DFT results

When TlAu3Se2 [C2/m] is calculated with DFT-PBEsol, the magnetization M is 0.00 Bohr magnetons per atom. When HfCuSi2 [P4/nmm] is calculated with DFT-PBE, the magnetization M is 0.00 Bohr magnetons per atom. We ran r2SCAN+U on BaCoGeO₄ [Cc] and found that its magnetization M is 0.00 Bohr magnetons per atom. We ran r2SCAN+U on CaNiO₂ [R-3m] and found that its magnetization M is 0.00 Bohr magnetons per atom. When CaCrF₅ [C2/c] is calculated with r2SCAN+U, the magnetization M is 0.00 Bohr magnetons per atom. When Hf₅Sn₂Sb₂ [Cmcm] is calculated with r2SCAN+rVV10, the magnetization M is 0.00 Bohr magnetons per atom. When CaTi₃O₅ [Cmcm] is calculated with DFT (r2SCAN) (remark: the magnetic order is undecided), the magnetization M is 0.00 Bohr magnetons per atom. We ran DFT (r2SCAN) on Ba2HgGe [Fm-3m] and found that its magnetization M is 0.00 Bohr magnetons per atom. When Na₂SeO₄ [Fd-3m] is calculated with DFT (r2SCAN), the magnetization M is 0.00 Bohr magnetons per atom. When Y₃Ni₁₃B₂ [P6/mmm] is calculated with DFT-PBE, the magnetization M is 0.08 Bohr magnetons per atom. Experimentally, Y3Ni13B2 (phase not stated) has a saturation moment per atom of 0.0139 μB (5 K, in 5 T, weak ferromagnetism). When cerussite (PbCO3) [Pnma] is calculated with r2SCAN+rVV10, the magnetization M is 0.00 Bohr magnetons per atom. We ran DFT (r2SCAN) on ZrCoSi [P4/nmm] (remark: the magnetic order is undecided) and found that its magnetization M is 0.00 Bohr magnetons per atom. We ran DFT-PBE on YbCN₃H₃ [P6₃/m] and found that its magnetization M is 0.00 Bohr magnetons per atom. We ran r2SCAN+rVV10 on CsEuCl₃ [Pnma] and found that its magnetization M is 1.40 Bohr magnetons per atom. We ran r2SCAN+U on NaTlFe₂O₆ [P2₁/m] and found that its magnetization M is 0.80 Bohr magnetons per atom. When Sr₂Tl₃Bi₃ [Fmmm] is calculated with DFT (r2SCAN), the magnetization M is 0.00 Bohr magnetons per atom. When MnO(SO₄) [C2/c] is calculated with DFT-PBE, the magnetization M is 0.00 Bohr magnetons per atom. We ran r2SCAN+rVV10 on HfNF [R-3m] and found that its magnetization M is 0.00 Bohr magnetons per atom. We ran r2SCAN+U on Ni₂B₆O₁₁ [C2] and found that its magnetization M is 0.00 Bohr magnetons per atom. We ran r2SCAN+D4 on Zn₂GaSbN₄ [Pc] and found that its magnetization M is 0.00 Bohr magnetons per atom. We ran DFT (r2SCAN) on TiTaN₂ [I4₁/amd] and found that its magnetization M is 0.00 Bohr magnetons per atom. When BaAg2TiSe4 [P2] is calculated with DFT (r2SCAN), the magnetization M is 0.00 Bohr magnetons per atom. We ran DFT (r2SCAN) on K₃CrO₄ [I-42m] and found that its magnetization M is 0.00 Bohr magnetons per atom. When ZnBe₄S₅ [I-4m2] is calculated with hybrid DFT (HSE06), the magnetization M is 0.00 Bohr magnetons per atom. When HBO₂ [P2₁] is calculated with r2SCAN+rVV10, the magnetization M is 0.00 Bohr magnetons per atom. When MgMn₅O₈ [I-4m2] is calculated with r2SCAN+U, the magnetization M is 0.36 Bohr magnetons per atom. When Mn₂Os [I4/mmm] is calculated with DFT (r2SCAN), the magnetization M is 0.00 Bohr magnetons per atom. We ran DFT (r2SCAN) on EuGaAlS4 [Ama2] (remark: the magnetic order is undecided) and found that its magnetization M is 1.00 Bohr magnetons per atom. When RbAgF₄ [I4/mcm] is calculated with PBE0, the magnetization M is 0.00 Bohr magnetons per atom. When Ca₅Ti₃F₁₆ [R-3m] is calculated with DFT (r2SCAN) (remark: the magnetic order is undecided), the magnetization M is 0.08 Bohr magnetons per atom. We ran DFT-PBE on KPt2 [Fd-3m] and found that its magnetization M is 0.00 Bohr magnetons per atom. We ran r2SCAN+rVV10 on CaNi₄As₄ [P4/mmm] and found that its magnetization M is 0.00 Bohr magnetons per atom.